Computed values

According to PET-MAD-S 1.6 (machine-learned potential), NaLi₄F₅ (R3̄m) has an isotropic shear modulus μ (Hill approximation) of 43.99 GPa, a Young's modulus E in the Hill approximation of 108.0 GPa, an elastic constant C11 of 123.1 GPa, an elastic constant C12 of 40.89 GPa, an elastic constant C13 of 31.37 GPa and an elastic constant C33 of 140.9 GPa.
According to PBEsol, platinum diarsenide (Pa3̄) has an isotropic shear modulus μ (Hill approximation) of 92.21 GPa, a Young's modulus E in the Hill approximation of 231.2 GPa, an elastic constant C11 of 326.3 GPa, an elastic constant C12 of 71.82 GPa and an elastic constant C44 of 74.17 GPa.